DFT results

monoclinic HfO2, nitrogen on the oxygen site complexed with silicon on the hafnium site (N_O–Si_Hf), charge 0, spin 1/2, on the O site with 4 Hf at a mean 2.20 Å, about C1 symmetry, nucleus: Hf with 6 O at 2.03 to 2.23 Å and 1 N at 2.44 Å, 2.44 Å from the atom with the most spin by HSE (remark: this charge is never the stable one; the isotropic part lacks core polarization) => ¹⁷⁷Hf HFC principal value Aii (lowest in magnitude) -3.07 MHz, ¹⁷⁷Hf principal hyperfine coupling constant (middle by magnitude) -3.72 MHz, principal component of A(¹⁷⁷Hf) with the largest absolute value 4.58 MHz
gas-phase dissociative electron attachment e⁻ + MeNHNH2 → NHMe + NH2⁻, parent molecule: methylhydrazine by r²SCAN-D4//ωB97X-D3(BJ) (remark: not checked against measurements) => Eth (thermochemical, 0 K) 1.83 eV
gaseous FSO3H, name: fluorosulfonic acid by ωB97M-V//ωB97X-D3(BJ) => O 2p AO contribution to the ionized MO (vertical ionization) 93 %, root-mean-square radius of the orbital emptied on vertical ionisation 1.5 angstrom
amorphous In-Ga-Zn-O (In:Ga:Zn = 1:3:2), 12 non-hydroxyl O atoms (those within 4 Å of the defect) at interstitial H (charge -1; as a hydroxyl; nearest metals Ga at 2.3 Å, Zn at 2.5 Å, Ga at 2.8 Å, Zn at 2.8 Å and Ga at 2.9 Å) by r²SCAN (remark: not checked against measurements; a learned potential made the glass; metals trap two of the electrons, and in HSE06 such forms are almost never as stable as charge +1; without the cell's charged background, about 0.2 eV higher per unit of positive charge) => mean initial-state O 1s core-level shift (CLS) in binding energy vs. the same atoms without the defect 0.04 eV
amorphous-phase Os2Al3, structure obtained by quenching the liquid by LDA on PBEsol geometries (remark: a learned potential made the glass) => N(EF) 0.45 states/(eV atom), energy above the I4/mmm crystal 0.316 eV/atom
the gas-phase reaction HfCpCl3 + Si(OH)(NH2)3 → Hf(OSi(NH2)3)Cl3 + CpH, second reactant: a molecular model of a silanol on nitride; surface modeled: silicon nitride by ωB97M-V//ωB97X-D3(BJ) (remark: another of the model's groups binds in the highest saddle, which may lie too low) => Eckart transmission coefficient for the highest-energy transition state at 100 °C 3, Eckart transmission coefficient for the highest-energy transition state at 200 °C 2, Eckart transmission coefficient for the highest-energy transition state at 300 °C 1.6, Eckart transmission coefficient for the highest-energy transition state at 400 °C 1.4
w-Al0.67Sc0.33N(0001) capacitor (V(001) electrodes, shorted, V = 0), 8 cation planes thick, ordered alloy with zigzag chains of the rarer cation, bcc V strained to fit the film, single domain by PBEsol with a finer k-mesh on r²SCAN+rVV10 geometries (remark: the same calculation in r2SCAN+rVV10 missed its lab check; the electrode is strained by up to 5.4%; an interface reacted; a band edge is near the Fermi level in r2SCAN+rVV10, so carriers may spill into the film; includes any change in the interface's bonding) => ΔφBn on switching P from pointing toward the electrode to pointing away from it 0.72 eV
gas-phase dissociation allyl → CH2CHCH + H, parent molecule: allyl radical by PBE0-D3(BJ)//ωB97X-D3(BJ) (remark: not checked against measurements) => energy required to break the bond at T = 0 K 4.53 eV